First-principles data

bare Re(0001), recoil ejection of Re from the surface, kick along the outward normal to the Re atom, which has 9 Re-Re bonds to the surface and is outermost, 0.79 nm² cell at 0 K, one trajectory after a recoil of 11.34 eV
functional: r²SCAN molecular dynamics
peak retarding force on the recoiling rhenium atom: 3.94 eV/Å
height gained by the rhenium atom at the force maximum: 0.62 Å
exit angle relative to the surface normal as the rhenium breaks free: 1 °
lateral kinetic energy of the Re atom as it clears the surface: 0.00 eV
E_k(slab) when the Re gets clear of the surface: 0.24 eV
maximum slab-atom displacement d_max as the Re clears the surface: 0.13 Å